Calculated properties

At the r2SCAN meta-GGA level, an O atom (of a hydroxyl; neighbours In at 2.20 Å (which has 4 O), Zn at 2.30 Å (5 O), In at 2.37 Å (6 O); H at 0.976 Å; 0.98 Å from the defect) at interstitial H (charge -1; as a hydroxyl; nearest metals Ga at 2.7 Å, Zn at 2.7 Å, In at 2.8 Å, In at 3.0 Å and In at 3.2 Å) in a-InGaZnO (In:Ga:Zn = 10:1:1) (remark: such values missed their lab check; a learned potential made the glass; it may ionize in a larger cell; metals trap two of the electrons, and in HSE06 such forms are almost never as stable as charge +1; includes a lasting rearrangement of the glass) shows a quadrupole coupling C_Q of ¹⁷O of -5.83 MHz and a field-gradient asymmetry η of 0.45.

At the RPBE//rev-vdW-DF2 level, CHOH adsorbed on Ir(111) precovered with 1.2 (EtCp) per nm² (1.61 nm² cell) (remark: the same calculation in rev-vdW-DF2 missed its lab check on clean surfaces; the clean surface's cell may differ in width) shows a change in adsorption energy from the clean surface (positive if weaker) of 0.14 eV.

According to r²SCAN+rVV10, the reaction Sn* + 4 F* + 2 iPrOH(g) → Sn vacancy + SnF2(OiPr)2(g) + 2 HF(g) at a top Sn atom (originally bonded to 5 O and 1 F) on fluorinated (110)-oriented rutile SnO2 with a surface fluorine concentration of 9.3 atoms nm⁻² (1.29 nm² cell) (remark: this method missed its lab check on which materials etch; sensitive to the slab's thickness) has an overall reaction energy per atom removed of 6.28 eV.

According to r2SCAN meta-GGA, In-for-Ta substitution in amorphous Ta75Si25 (mean over sites) (remark: not checked against measurements; a learned potential made the glass; only 2 sites gave a value; sites were chosen for an easy hop of the host's atom) has a binding energy to a neighbouring Ta vacancy (positive if they attract) of 0.32 eV.

At the rev-vdW-DF2 level, Rh(CH2CHCHCH2)Cp adsorbed on Rh(211) precovered with 1.7 (Cp) per nm² (1.78 nm² cell) (remark: the search may have missed a lower arrangement of the layer) shows a net Bader charge on the adsorbate of -0.34 e, a work function change on adsorption of -0.18 eV and a highest harmonic wavenumber of the adsorbate of 3152 cm-1.

At the r2SCAN meta-GGA level, an O vacancy holding one H in amorphous In-Si oxide (In:Si = 14:1) (remark: a learned potential made the glass; not checked against measurements; in r2SCAN it would probably ionise first at some sites) shows a standard deviation over sites of the lowest single-hop barrier (charge +1, from H on metal to a hydroxyl) of 0.24 eV and a standard deviation over sites of the lowest single-hop barrier (charge +1, H moves among the metals) of 0.25 eV.

According to PBE0-D3(BJ)//ωB97X-D3(BJ), the pre-reaction complex of the gas-phase ligand exchange WH2Cl4 + AlH3 → WH3Cl3 + AlH2Cl (singlet) (remark: not checked against measurements) has an enthalpy at 298 K relative to the separated reactants of -120.4 kJ/mol.

At the harmonic transition-state theory on RPBE//rev-vdW-DF2 level, CCHCHC(O)CCHCHC* dissociation into CCHCHCO* and CCHCHC* on Pt(111) shows a log10 of the forward rate constant in s⁻¹ (200 °C) of 3.3, a log10 of the forward rate constant in s⁻¹ (300 °C) of 5.1, a log10 of the forward rate constant in s⁻¹ (400 °C) of 6.3 and a log10 of the backward rate constant in s⁻¹ (300 °C, per site at unit coverages) of -2.1.

According to RPBE//rev-vdW-DF2, Al–Me-amd bond scission in Al(Me-amd)Cl2* to AlCl2* + Me-amd* on the Al/Ru-terminated RuAl(110) slab (Me-amd: N,N'-dimethylacetamidinate) has an activation barrier from the adsorbed reactant of 0.33 eV and an energy of the transition state relative to the gas-phase reactant of 0.19 eV.

At the r²SCAN-D4//ωB97X-D3(BJ) level, the pre-reaction complex of the gas-phase ligand exchange Pt(CH2CHCH2)2 + Si2H6 → PtH(CH2CHCH2) + CH2CHCH2SiH2SiH3 (singlet) (remark: not checked against measurements) shows an enthalpy at 298 K relative to the separated reactants of -43.9 kJ/mol.

According to r²SCAN ΔSCF, the Si–C complex (Si_In–C_P) in zinc-blende indium(III) phosphide (F-43m, No. 216) (charge 0, atom: In with 1 C at 2.30 Å and 3 P at 2.59 to 2.63 Å, 2.3 Å from the defect) (remark: such values missed their lab check, which had only other elements; one k-point can split like atoms by about 0.3 eV) has a core-level In 3d binding-energy shift (relative to the perfect crystal) of -0.04 eV, an initial-state part of the In 3d shift (relative to the perfect crystal) of -0.07 eV and a final-state (screening) part of the In 3d shift (relative to the perfect crystal) of 0.03 eV.

According to rev-vdW-DF2, an ordered monolayer of the thiol C18H38S (R-SH → RS* + H*, R = octadecyl, H* on a surface anion) on bare GeO2(110) in the rutile structure (remark: not checked against measurements; sensitive to the slab's thickness; a small difference, which magnifies errors; at one density or more, not every molecule is bonded to the surface; at one density or more, protons moved, so the layer isn't quite the equation's product) has a reaction energy per added molecule (on going from 3.74 to 4.20 per nm², negative if favourable) of -1.1 eV.